With rev-vdW-DF2//r2SCAN+rVV10, we obtain for the etch step (*Ge)2(*SiCl)SiCl + Cl(g) → (*Ge)2SiCl2 + *SiCl• (Cl• breaking the Si-Si dimer bond; Ge in place of two of the site's Si neighbours) on dimer-reconstructed Si(100)-(2×1) surface with each dimer atom capped by one Cl (simulation cell with a 1.18 nm² cross-section parallel to the surface) (remark: r2SCAN+rVV10 missed its lab check on barriers; its electronic state is in doubt; other bonds change too; semilocal DFT tends to lower or remove radicals' barriers; the etchant has already bound at the start; the path was followed in a higher electronic state; the saddle covers only part of the step; the saddle may be that of another motion) a reverse activation energy from an intermediate of 0.30 eV.
Calculations on Hf-site Si next to Hf-site Nb in monoclinic HfO2 in #14 (spin-polarized, total moment 2 μB at charge state -1 and 1 μB at charge state -2, not the lowest-energy structure but a metastable one at charge state -1) with HSE06 (remark: may be a broken-symmetry spin state) yield a (-/2-) double acceptor level above the valence band of 4.46 eV and a (-/2-) double acceptor level below the conduction band of 1.26 eV.
With HSE06, we obtain for Hf substituting for W next to O substituting for Se in free-standing single-layer 2H-WSe2 (remark: such sites, shapes and spins missed their lab check) a nearest-neighbor Hf–O distance in charge state +1 of 2.08 Å, a Bader partial charge on the Hf atom, cell charge +1 of 2.02 e, a nearest-neighbor O–W distance in charge state +1 of 2.05 Å, a Bader partial charge on the O atom, cell charge +1 of -1.22 e, a nearest-neighbor Hf–O distance in charge state 0 of 2.07 Å and a Bader partial charge on the Hf atom, cell charge 0 of 2.00 e.
With PBEsol on HSE06 geometries, we obtain for a substitutional N atom next to a substitutional Be atom in cubic diamond (C) (charge +1, spin 1, about C3v symmetry, nucleus: C with 4 C at 1.54 to 1.55 Å, 2.43 Å from the atom with the most spin, mean of 6 alike) an isotropic ¹³C hyperfine coupling constant of 4.63 MHz, a ¹³C anisotropic hyperfine parameter b (A∥ = a + 2b) of 2.06 MHz and a site spin magnetisation (Voronoi-cell integration) of 0.031 electrons.
Calculations on the formation of 2 NH2* from N2H4* on Mo(110) at a precoverage of 3.6 PF3 nm⁻² (1.12 nm² of surface per periodic cell) with harmonic transition-state theory on RPBE//rev-vdW-DF2 (remark: any barrier to entering the layer is left out) yield a log10 of the reactive sticking probability at 300 °C, assuming no blocking by the layer of 0.0.
With r2SCAN+rVV10, we obtain for the band of the antisymmetric N-H stretch of weakly hydrogen-bonded NH2 bonded to Si (3 modes per cell) at the reacting site before the step N-H* + Si(nPr)(OMe)3 → N-Si(nPr)(OMe)2* + MeOH on (0001) face of beta-Si3N4 carrying 6.0 NH2 sites and 6.0 NH sites per nm² (cell covering 1.5 square nanometres) an average interatomic distance in the bonds that stretch of 1.011 Å, a Cartesian spring constant between the bonded atoms along the internuclear axis of 41.8 eV/Å² and a H-bond length d(H···N) of 2.24 Å.
With RPBE//r2SCAN+rVV10, we obtain for the reaction Si2H6(g) → SiH3* + SiH3* (dissociative adsorption; SiH3 goes to the Ga atom and SiH3 to the As atom) at two bonded surface atoms (bare Ga and bare As) on clean GaAs(111)A-2×2 (1.66 nm² cell) (remark: not checked against measurements) a reactant adsorption energy (negative if bound) of 0.27 eV and a reaction energy relative to the separated reactants of 0.57 eV.
Calculations on a neutral S atom on C's site in clean diamond(001)-2×1 (cell cross-section 1.01 nm² parallel to the surface) with r2SCAN+rVV10 (remark: a carrier lies partly on the slab's underside; the reference's carrier lies at the surface, so it depends on that one's depth) yield a mean S–host bond length with S in the top atomic layer of 1.84 Å.
Calculations on Be-site B in wurtzite BeO (spin magnetic moments of 0 and 1 μB in charge states -1 and -2, respectively) with HISS (remark: it has rearranged away from the named sites; one charge is never the lowest (negative U); such values missed their lab check) yield an energy released on relaxing charge state -1 from the equilibrium geometry of charge state -2 to its own of 2.73 eV.
Calculations on Hf on Al's site in rhombohedral LaAlO3 in R-3c (in the growth that favours it most, with chemical potentials relative to the elements of -0.7 eV for Hf and -0.43 eV for Al) with r2SCAN with HSE06 band edges (remark: not checked against measurements) yield a defect formation energy of the +1 charge state for E_F at the valence band edge of -3.02 eV and a defect formation enthalpy with the Fermi energy at midgap of -0.36 eV.
With r2SCAN ΔSCF on HSE06+D3(BJ) geometries, we obtain for a W atom (bonded to 5 S at 2.37 to 2.41 Å; 2.4 Å from the defect's centre; 3.0 Å into the monolayer WS2 from the other interface) at an S vacancy (charge -1; spin moment 1 μB; 1.5 Å into the monolayer WS2 from the interface) in a stack of amorphous HfO2 on monolayer WS2 (remark: atoms' shifts narrowly missed their lab check; one small model of the interface; the mean of any spin-split line) a W 4f binding energy shift with respect to the same atom without the defect of -0.85 eV.
Calculations on HF adsorbed on Al/Ru-terminated RuAl(110) with rev-vdW-DF2 (remark: this method missed its lab check on binding energies) yield a harmonic Gibbs free energy of adsorption at 10 Pa and 200 °C of 0.66 eV, a harmonic Gibbs free energy of adsorption at 10 Pa and 300 °C of 0.85 eV and a harmonic Gibbs free energy of adsorption at 10 Pa and 400 °C of 1.04 eV.
With HISS, we obtain for vanadium (V, which isn't a vacancy) on La's site in hexagonal La2O3 in P-3m1 (net spin 1 μB at charge +1 and 2 μB at charge 0) a mass-weighted displacement ΔQ between charge states +1 and 0 of 2.49 amu^½ Å and a maximum ionic displacement between the +1 and 0 charge states of 0.15 Å.
With rev-vdW-DF2, we obtain for the reaction Ta(CH3)3Cl2* → Ta(CH3)3Cl* + Cl* on Al-terminated Al3Ta(110) precovered with 5.0 C2H5 per nm² (1.4 nm² cell) (remark: this method missed its lab check on clean surfaces' barriers; the barrier may be too high, as the path starts above the reactants' lowest state; the layer rearranges into a higher form than its reference, and a lower one may exist; it binds differently on the clean surface) a change in transition-state energy from the clean surface, with both energies relative to the gas of 1.03 eV.
Calculations on an amorphous multicomponent oxide with In, Ga and Zn cations in a mole ratio of 1:1:4 (pristine structure) with HSE06 on r2SCAN geometries (remark: such values missed their lab check, which had only other elements; a learned potential made the glass) yield a mean absolute ¹¹⁵In quadrupolar coupling constant C_Q averaged over 6 quenched samples of 213 MHz, a smallest site-averaged ¹¹⁵In C_Q magnitude among 6 quenched models of 183 MHz, a mean ¹¹⁵In NQCC magnitude (C_Q, highest of 6 quenched configurations) of 249 MHz and a 1σ scatter of the mean quadrupole coupling constant magnitude C_Q of ¹¹⁵In over 6 quenched samples of 23 MHz.
Calculations on the reaction Ti(N(CH3)2)3(Cp)* → Ti(CH3NCH2)(N(CH3)2)2(Cp)* + H* on Si-terminated C54-TiSi2(111) precovered with 2.8 (Cp) per nm² (1.82 nm² cell) with RPBE//rev-vdW-DF2 yield a transition-state energy referenced to the vapor-phase reactant of 2.21 eV.